Simulation summary

- Sb6STe8 in Cm, nanosheet, 2-layer stack: r²SCAN+rVV10 calculated band-gap energy 0.60 eV
- V3AsN in Cmcm, (110) surface, 5.9 Å film: DFT-HSE06 calculated band-gap energy 0.00 eV [experimental value: bulk V3AsN (filled Re3B type, Cmcm): band gap = 0 eV (a metal, no gap)]
- ordered AgTa0.25Nb0.75O3 in Im-3m: DFT-HSE06 calculated band-gap energy 2.89 eV
- FeCo4Pd3Pt3Cu in Pm: HISS (remark: doubtful: the cell isn't fully relaxed) calculated band-gap energy 0.00 eV
- ScZrIn in P63/mmc: DFT-HSE06 calculated band-gap energy 0.00 eV
- Y2AlCo2Ir in C2/m: DFT-PBEsol calculated band-gap energy 0.00 eV
- TlAsSe3 in P21: BEEF-vdW calculated band-gap energy 0.75 eV
- YSeO3F in P21/m: PBE0 calculated band-gap energy 6.32 eV